Cr₂Mn (C2/m, no. 12), +1.5% biaxial strain in the (010) plane; PBEsol; mean density of states in a window of roughly ±0.2 eV centred on E_F: 1.279 states/eV per atom; elastic strain energy: 8.140 meV per atom; average of the two in-plane principal stresses (tension taken as positive): 7.708 GPa
ZrTeSe (P3̄m1, no. 164); r2SCAN+D3(BJ); volumetric mass density: 5.858 g/cm^3; mean nearest-neighbor separation: 2.777 angstrom; lattice constant a: 3.881 angstrom; lattice constant c: 25.89 angstrom; mean Zr-site bond distance (CN = 6): 2.796 angstrom
YHf₂Co₃ (P4/mmm, no. 123); PBEsol; volume: 16.0 Å³/atom
Sn2PSe2 (R-3m); HSE06+D3(BJ); calculated bandgap energy: 0.00 eV
ordered GaSb₀.₅P₀.₅ (Pmc2₁, no. 26); GAM; volume: 25.7 Å³/atom
stannite copper zinc silicon sulfide, +1.6% biaxial strain in the (110) plane; LDA; median photon energy hν for optical transitions: 5.117 eV
MnFeCo₂Si₂ (Pmc2₁, no. 26); MACE-MPA-0 (machine-learned potential); ΔH_f: -0.43 eV atom⁻¹
MgZn₅Se₂Te₄ (P3m1, no. 156); PBEsol; ΔH_f: -0.52 eV atom⁻¹